(11$\bar{2}$0) yttrium monoaluminate surface [R$\bar{3}$c], 10.5 Å film by r²SCAN → ionization energy 6.82 eV
tin(II) sulfate [Pnma], two-dimensional crystal, 2 layers by LDA → ionization energy 8.03 eV
(110) sodium iodide surface [Fm$\bar{3}$m], 4.5 Å film by PBE+D3(BJ) → ionization energy 5.80 eV; vs experiment: NaI (Fm-3m): ionisation energy = 7.3 eV (photoemission threshold)
Ga$_{2}$SSe, two-dimensional crystal by PBEsol (remark: doubtful) → ionization energy 6.17 eV
(100) ZnHg$_{2}$Te$_{3}$ surface [Imm2], 9.1 Å film by TPSS → ionization energy 5.09 eV
(11$\bar{2}$0) CuAgLi$_{4}$Sb$_{2}$ surface [R3m], 9.2 Å film by r2SCAN+D4 → ionization energy 3.50 eV
(100) O'3-sodium nickel dioxide surface [C2/m], 10.0 Å film by HSE03 (remark: doubtful: this k-mesh is coarse for a metal) → ionization energy 6.91 eV
Ge$_{10}$SiCP$_{12}$, two-dimensional crystal by PBEsol → ionization energy 5.71 eV